DFT results

At the hybrid DFT (HSE06) level, LuHf<sub>2</sub>TaO<sub>8</sub> [No. 42] shows a calculated minimum vertical gap between the valence and conduction bands of 5.92 eV.

At the DFT (r2SCAN) level, BaAu<sub>4</sub>Ga<sub>4</sub> [No. 87] (treated as non-magnetic) shows a mean atomic volume of 21.5 Å^3/atom.

At the a learned potential, which relaxed it where DFT didn't level, Rb<sub>3</sub>CuSnO<sub>5</sub> [No. 2] shows an average atomic volume at the MLIP-relaxed geometry of 19.09 Å^3/atom, a ΔE<sub>f</sub> (MLIP-only relaxation) of -1.514 eV atom⁻¹ and a ML-predicted energy above hull at the ML-relaxed geometry of 45 meV atom⁻¹.

At the DFT (r2SCAN) level, LiSc<sub>2</sub>BCl<sub>2</sub> [No. 164] shows a formation enthalpy of -1.44 eV atom⁻¹.